First-principles data

Q: What does r2SCAN+rVV10 give for the (110) surface of LiVIr2 (space group Fm-3m)?
A: The vacuum work function is 4.25 eV.

Q: What does r²SCAN give for the (001) face of tetragonal GaTaAs (space group I4/mmm, no. 139)?
A: The vacuum work function is 5.31 eV.

Task: estimate the r²SCAN result for the (10-14) surface of Zr3Re5Os (space group R-3).
Answer: vacuum work function 4.26 eV

Q: What does r²SCAN give for the (111) face of orthorhombic Al3Pt5 (space group Cmmm, no. 65)?
A: The vacuum work function is 4.79 eV.

Q: What does PBEsol give for the (111) surface of TiTa3Si2 (space group Cmmm)?
A: The vacuum work function is 3.93 eV.

Task: estimate the r²SCAN result for the (110) face of cubic AlCo2Sc (space group Fm-3m, no. 225).
Answer: vacuum work function 4.29 eV

Q: What does r²SCAN give for the (131) surface of MnCo2Si3 (space group Cmmm)?
A: The vacuum work function is 4.78 eV.

Q: What does r²SCAN give for the (201) surface of Ir5Si4 (space group P21/m)?
A: The vacuum work function is 5.14 eV.

Task: estimate the r²SCAN result for the (211) face of cubic AlTaNi2 (space group Fm-3m, no. 225) (no spin).
Answer: vacuum work function 4.23 eV

Task: estimate the r²SCAN result for the (110) face of cubic AlBeCo2 (space group Fm-3m, no. 225) (no spin).
Answer: vacuum work function 4.82 eV

Q: What does r²SCAN give for the (331) face of cubic GaZnRh2 (space group Fm-3m, no. 225)?
A: The vacuum work function is 4.61 eV.

Q: What does r²SCAN give for the (221) face of tetragonal GaZn2Ta (space group P4/mmm, no. 123)?
A: The vacuum work function is 4.44 eV.